Simulation summary

[AFQMC on cohesion (against r2SCAN)] CaLiAsO4 [Cmcm]: AFQMC correction to the cohesive energy = 0.00 eV/atom
[r2SCAN+rVV10] (100)-oriented β-Sr2GeN2 surface: IP = 2.88 eV
[GGA-PBEsol] Ti3Nd2O8I2 [Pbcn]: enthalpy of formation = -2.88 eV/atom
[r²SCAN] (01-12)-oriented Al3TiTh2 surface [R-3m]: work function φ = 3.47 eV
[r2SCAN+rVV10] ZnBaOSe [P63mc]: ρ = 5.46 g/cm3, E_compound − E_competing phases = 38 meV atom⁻¹, E_coh per atom = 4.36 eV/atom
[r2SCAN+U] VPtO4 [I41md]: average volume per atom = 10.4 Å3/atom
[r²SCAN] (100)-oriented Nb3B2 surface [P4/mbm]: work function φ = 3.84 eV; vs expt.: Nb3B2 (P4/mbm): work function = 3.37 eV (298 K)
[derived from r2SCAN and from diffusion Monte Carlo on cohesion (with LDA's fixed nodes)] Sc3AlO6 [R-3]: DMC atomization energy per unit volume = 0.629 eV/Å³
[r²SCAN] Rh5CaAs3 [Cmcm]: enthalpy of formation = -0.62 eV/atom
[diffusion Monte Carlo on cohesion (with LDA's fixed nodes)] ordered GaSb0.5P0.5 [I-42d]: diffusion Monte Carlo cohesive energy = 3.29 eV/atom
[r²SCAN] In2IrEu [Cmcm]: net spin moment = 1.73 μB per atom
[r²SCAN] Sr2BN2Br [R-3m]: modulus of elasticity in shear = 17 GPa, Young's modulus E = 47 GPa
[r²SCAN] (061)-oriented CuTbSi2 surface [Cmcm]: work function φ = 4.10 eV
[r2SCAN+rVV10] pilsenite (Bi4Te3) [R-3m], (10-14)-oriented surface: work function φ = 4.38 eV
[HSE06+D3] C20H4B2F10 [P-1]: calculated minimum direct energy gap = 2.92 eV, ρ = 1.87 g/cm3, E_compound − E_competing phases = 436 meV atom⁻¹
[r²SCAN] α-MgCl2 [R-3m]: B0 = 16 GPa